First-principles data

* SrPtAl2 (R-3m): DFT-HSE06 mean density of states in a window of roughly ±0.2 eV centred on E_F 0.586 states/eV per atom, ⟨v_F⟩ 4.475 10⁵ m/s
* Ir5Ni (P4/mmm): DFT-r2SCAN (remark: without LO-TO splitting) highest-frequency Γ mode without LO–TO splitting 254 1/cm
* Al3GaSb2Bi2 (Fmm2), -1% strain applied along the [010] axis: CAM-B3LYP+SOC (remark: without LO-TO splitting) highest-frequency Γ mode without LO–TO splitting 333 1/cm
* Ga5N3As2 (R3m): DFT-r2SCAN (remark: without LO-TO splitting) highest-frequency Γ mode without LO–TO splitting 644 1/cm
* K2SCl4 (I4/mmm): DFT-HSE06 E_f -1.20 eV atom⁻¹
* HfTi3N4Br4 (Pm): MACE-MPA-0+D3(BJ) (machine-learned potential) Hill-averaged shear modulus G_H 17.76 GPa, Hill-averaged Young's modulus 48.01 GPa, ω_max(Γ) of the simulation cell 649.3 1/cm, energy relative to the composition-weighted average of TiNBr and HfNBr in their R-3m forms 0.319 meV per atom, Voigt-Reuss-Hill Poisson ratio ν_VRH 0.352
* VWN (P31m): MACE-MPA-0 (machine-learned potential) E_f -0.53 eV atom⁻¹
* monoclinic wolframite scandium orthoniobate: PET-OMAD-S (machine-learned potential) mean atomic volume 11.5 Å^3/atom